Within r2SCAN with HSE06 band edges, In_Ta in B-tantalum(V) oxide (remark: further charges may be stable) is found to have a PL FWHM (300 K, electron capture, initial charge -1) of 0.74 eV.
Within r2SCAN+rVV10 with HSE06 band edges, V_Cd in Cd8SeTe7 (space group F-43m) (16e Wyckoff site, (x, y, z) = (0.62, 0.62, 0.62)) is found to have a number of unpaired electrons in the +2 charge state of 0.00, a number of unpaired electrons in the 0 charge state of 0.00, a number of unpaired electrons in the -1 charge state of 1 and a number of unpaired electrons in the -2 charge state of 0.00.
Within r2SCAN with HSE06 band edges, N_O in double perovskite Ca2INaO6 (4e Wyckoff site, (x, y, z) = (0.18, 0.17, 0.45)) is found to have a number of unpaired electrons in the +1 charge state of 2, a number of unpaired electrons in the 0 charge state of 1 and a number of unpaired electrons in the -1 charge state of 0.00.
F_O-Si_Hf in hafnium zirconate (HfZrO4) (space group Pc) (ordered alloy) was studied in DFT (r2SCAN), where its E_bind (positive = bound) for F_O^{•} + Si_Hf^{×} → (F_O-Si_Hf)^{•} equals 0.71 eV.
Within r2SCAN+rVV10 with HSE06 band edges, S on P's site in NaP15 (space group P-1) (site 2i at 0.11 0.91 0.35, in the growth that favours it most) is found to have a ΔEf(q = +1) with the Fermi energy at the VBM of -0.36 eV, a ΔEf(q = 0) with the Fermi energy at the VBM of 1.16 eV and a ΔEf(q = -1) with the Fermi energy at the VBM of 2.87 eV.
Interstitial Ru in zinc-blende InAs (space group F-43m) (in the growth that favours it most) was studied in r2SCAN+rVV10 with HSE06 band edges (remark: further charges may be stable), where its defect formation energy with EF halfway between the VBM and CBM equals 3.32 eV.
Be on C's site next to Ge on C's site in C (space group Fd-3m) was studied in hybrid DFT (HSE06) (remark: shallow levels aren't counted), where its highest stable q equals 0 e and its lowest charge at which the defect is stable equals -2 e.
Within hybrid DFT (HSE06), a (02-21) slab of Co3F6O6Sb4 (space group R3) (half a plane of O2F2 termination above 2 Sb, from the bulk band edges) is found to have an electron affinity of 3.1 eV.
Within r2SCAN+rVV10, V_Bi^{×} in Bi3Se4 (space group R-3m) (Wyckoff position 3a at (0, 0, 0), Bi-rich limit) is found to have an unrelaxed defect formation energy of -0.63 eV.
Within r2SCAN+rVV10, a (0001) slab of Bi4SiTe7 (space group P-3m1) (Te termination above Bi and Te, from the bulk band edges) is found to have an ionization potential (IP) of 5.0 eV.
delta-gallium monoselenide was studied in r2SCAN+rVV10, where its energy above the ground-state hull equals 0.0 meV atom⁻¹, its cohesive energy (E_coh) equals 3.54 eV atom⁻¹ and its volumetric mass density equals 5.03 g/cm3. In the lab, GaSe (hexagonal) shows a density of 5.03 g/cm³ (300 K).
Within DFT (r2SCAN), a (001) slab of Al3La2MgPd4 (space group P-4m2) (half a plane of Pd termination above La) is found to have a workfunction of 3.1 eV.